| formula | space group | system | measured | theory | remark | E_vac − EF [eV] |
|---|---|---|---|---|---|---|
| (10-11) AlB2 surface | P6/mmm, #191 | t_film = 14.2 Å | - | HISS | doubtful | 4.37 |
| Mg2LaPd | Cmcm | (001) surface, 12.4 Å film | - | hybrid DFT (HSE06) | - | 3.25 |
| (11-20) Co2AgAl surface | P3m1, #156 | t_film = 6.7 Å | - | DFT (r2SCAN) | - | 4.28 |
| (100) Zr2TaGe2 surface | P4/mbm, #127 | t_film = 3.5 Å | - | hybrid DFT (HSE06) | - | 4.00 |
| (010) WAs2 surface | Cmc2_1, #36 | t_film = 11.7 Å | - | DFT-LDA | - | 4.97 |
| HfPtZn | Cmcm | (100) surface, 8.6 Å film | - | DFT (PBEsol) | - | 4.55 |
| (010) Ba4Ag2N surface | P2_1/m, #11 | t_film = 7.7 Å | - | optB88-vdW | doubtful: the cells may differ in a second way, such as a distortion that only some of them made, so their differences needn't come from the stated change | 2.23 |
| MgZnIn | - | slab model of the (11-20) surface, around 9 angstroms thick, outermost indium swapped out for thallium | - | WC | - | 3.80 |
| (001) Ag2Zn3Ga2 surface | C2/m, #12 | t_film = 6.5 Å | - | GAM | - | 4.37 |
| (010) CuGe2As3 surface | Imm2, #44 | t_film = 11.8 Å | - | DFT (r2SCAN) | - | 4.72 |
| (001) ZrPdIn2 surface | Cmcm, #63 | t_film = 10.4 Å | - | HISS | - | 4.19 |
| (100) MnCoZn2 surface | I4/mmm, #139 | t_film = 3.6 Å | - | DFT (r2SCAN) | - | 3.94 |
| (11-20) AuAg3In surface | R3m, #160 | t_film = 10.4 Å | - | DFT-LDA | - | 4.36 |
| Mg2Zn2Al | - | slab model of the (100) surface, ~13 Å thick, indexed on the ordered crystal's axes | - | DFT (r2SCAN) | - | 3.80 |
| Ti2TaRh3 | P4/mmm | (110) surface, 8.2 Å film | - | vdW-DF-C09 | - | 3.89 |
| (110) NdIrP surface | I4_1md, #109 | t_film = 4.3 Å | - | DFT (PBEsol) | - | 3.22 |
| GaN | - | (110) film, about 8 Å thick, with Al for the outermost Ga | - | PBEsol+SOC | doubtful | 4.55 |
| (100) In2GaAl2As5 surface | C2, #5 | t_film = 4.6 Å | - | optB88-vdW | - | 4.79 |
| NbSiC2 | Pmn21 | (100) surface, 4.8 Å film | - | DFT (PBEsol) | - | 4.42 |
| (100) Ti4TaN4 surface | I4/m, #87 | t_film = 6.6 Å | - | DFT (PBEsol) | - | 3.05 |
| La2AgCu | - | (110) film, about 8 Å thick | - | DFT (r2SCAN) | - | 2.95 |
| (101) rutile VO2 surface | - | t_film = 11.9 Å | VO2 (P21/c): work function 4.81 eV | DFT (r2SCAN) | - | 5.17 |
| (001) ordered LaP0.2Sb0.8 surface | I4/mmm, #139 | t_film = 15.9 Å | - | DFT-LDA | - | 4.12 |
| PtNi2 | C2/m | (010) surface, 5.5 Å film | - | DFT (r2SCAN) | - | 5.10 |